Simulation summary

Compound  Space group  Case  Theory  Remark  Result
silicon (Si)  -  defect pair of In on a lattice site and a Si vacancy, net spin 0 μB at charge +1 and 1 μB at charge 0  DD-r2SCAN  it has rearranged away from the named sites; from an extrapolated curve; such barriers missed their lab check, and real ones can be far lower  classical hole-capture energy barrier from the crossing of the configuration-coordinate curves, initial charge 0 0.79 eV
[Ga(C3H4N2)(H2O)5]³⁺ complex in water  -  octahedral, singlet, ligand bound by 1 ring N, protonated at ring N; ligand, in any protonation state: pyrazole  ωB97M-V/SMD//B3LYP-D4 with no outer waters  -  IAO charge on Ga 1.39 e; intrinsic atomic orbital charge on the pyrazole ligand 0.35 e; mean IAO partial charge on the H₂O ligands 0.25 e; q_IAO(most positive H) 0.459 e
an isolated pair of neutral Br and Pb atoms  -  lowest electronic state found, spin-unrestricted  scalar-relativistic r2SCAN  -  net number of unpaired electrons at 2.4 Å 1
α-quartz SiO2  P3221  C on O's site next to C on Si's site, charge 0, atom: C with 1 C at 1.36 Å, 1 O at 1.40 Å and 1 Si at 1.88 Å, part of the defect  r²SCAN  -  ground-state Bader charge of C 0.02 e
layered hexagonal AlN co-doped with 8.33 cat% Ca and 8.33 cat% Si, held flat  -  stress-free, one quasi-random Al40Ca4Si4N48 cell  HSE06 on r2SCAN+rVV10 geometries  not checked against measurements  total energy difference with respect to the wurtzite phase 241.5 meV per formula unit
amorphous In2O3  -  O atom (bonded to 3 In; 2.86 Å from the defect) at interstitial H (charge -1; as a hydroxyl; nearest metals In at 2.6 Å, In at 2.7 Å, In at 2.8 Å, In at 2.8 Å and In at 3.1 Å)  r²SCAN  not checked against measurements; a learned potential made the glass; it may ionize in a larger cell; metals trap two of the electrons, and in HSE06 such forms are almost never as stable as charge +1; includes a lasting rearrangement of the glass; without the cell's charged background, about 0.2 eV higher per unit of positive charge; with the core hole its sign may differ  initial-state O 1s core-level binding energy shift relative to the O average in the defect-free film -0.11 eV; O 1s binding energy shift in the initial-state approximation, relative to the same atom without the defect 0.08 eV
CH3NH(ads) → CH3N(ads) + H(ads) on Ti5Si3(0001) with mixed Si/Ti termination  -  -  RPBE//rev-vdW-DF2  its magnetic state may differ from rev-vdW-DF2's; the program warned about an electronic state  intrinsic activation energy of the surface step, from the adsorbed reactant 0.45 eV
bimolecular gas-phase addition step HI + MoO2Cl2 → MoO(OH)Cl2I  -  -  CCSD(T)//ωB97X-D3(BJ)  not checked against measurements  ΔH of reaction at 298 K 13.1 kJ mol⁻¹
CaTiO3 in the perovskite structure with 2 La and 2 Al substituting for Ca and Ti, respectively, per 8 f.u.  -  one quasi-random cell, stress-free, space group P1, pseudocubic axes a ≤ b ≤ c  r2SCAN+rVV10  this method missed its lab check; the perovskite cell's tilts and polarity may come from its cation order; the cell is polar, so this may be a frozen ferroelectric's response  soft-mode frequency along the a axis 92 cm⁻¹; frequency of the soft mode polarized along b 92 cm⁻¹; soft-mode wavenumber along c 55 cm⁻¹; soft-mode fraction of the ionic dielectric constant along a 0.17; relative weight of the soft mode in the phonon part of the permittivity (E ∥ b) 0.15; relative contribution of the soft mode to the lattice dielectric constant along c 0.11
the aqueous oxidation of the In-P bond of InCl2(H2O)-PH2 (a cluster model of InP) by H2O2  -  3 further explicit waters, etchant at 1 mol/L, multistep oxidation  ωB97M-V/SMD//B3LYP-D4  this method missed its lab check; probably too high, as this functional overestimates saddles with a long O-O bond; includes the metal's uptake of water; the metal may hold too few waters  electronic energy of the third transition state relative to the separated reactants (P-O forms, In-P breaks and O-O breaks) 50.5 kJ/mol
amorphous Al2O3 surface with an OH density of 7.2 nm⁻²  -  MoO2Cl2 adsorbed on a full inhibitor layer of phenol (bound by phenol + OH* → C6H5O* + H2O; 3.6 per nm²), less one molecule per cell,, 1.11 nm² cell  transition-state theory on optB88-vdW//r2SCAN+rVV10  not checked against measurements; one patch of a glass that a learned potential made; the slab has a lower form; with estimated vibrations  Arrhenius desorption activation energy of the intact molecule at 400 °C 1.24 eV; log10 k_des (k_des in s⁻¹) for desorption of the intact molecule at 250 °C 6.1; log10 k_des (k_des in s⁻¹) for desorption of the intact molecule at 400 °C 8.7; log10 k_des (k_des in s⁻¹) for desorption of the intact molecule at 550 °C 10.4
HfO2 (Pca2₁) doped with Si at 6.25% of the cation sublattice  -  (111) film at -2% biaxial strain, one quasi-random Hf30Si2O64 cell, uniform polarization reversal through the tetragonal structure  r2SCAN+rVV10  the tetragonal structure is distorted  mean anion displacement relative to the cations 0.424 Å; effective charge of an anion over its travel -1.93 e
CHCHCHCHC(C)O adsorbed on Ir(211)  -  -  rev-vdW-DF2  -  q_Bader(ads) -0.75 e; Δφ on adsorption at 1.09 nm² per adsorbate -0.28 eV; highest harmonic wavenumber of the adsorbate 3045 cm⁻¹
aluminum nitride (AlN)  -  Al-site Ba, charge -1, no free-carrier scattering, averaged over directions  PBEsol (partly with r2SCAN force constants) + T-matrix and Boltzmann transport  the same calculation in r2SCAN missed its lab check on dopants that give free carriers; the defect's scattering is probably a little low; from a small supercell, whose images affect the defect strongly  defect density threshold for 10% suppression of κ_ph at T = 300 K 1.5e+18 per cm³; defect density threshold for 50% suppression of κ_ph at T = 300 K 3.1e+19 per cm³
wurtzite GaN co-doped with Mg (4.17% of cation sites) and Ta (2.08% of cation sites)  -  stress-free, one quasi-random Ga45Mg2TaN48 cell, single domain  PBEsol  not checked against measurements  stiffness coefficient C11 329 GPa; stiffness coefficient C12 126 GPa; stiffness coefficient C13 95 GPa; stiffness coefficient C33 356 GPa; stiffness coefficient C44 87 GPa
wurtzite AlN co-doped with Ca (8.33% of cation sites) and Ti (8.33% of cation sites)  -  (0001) film at +2% biaxial strain, one quasi-random Al40Ca4Ti4N48 cell, single domain  r²SCAN  not checked against measurements  stiffness coefficient C11 310 GPa; stiffness coefficient C12 115 GPa; stiffness coefficient C13 111 GPa; stiffness coefficient C33 249 GPa; stiffness coefficient C44 112 GPa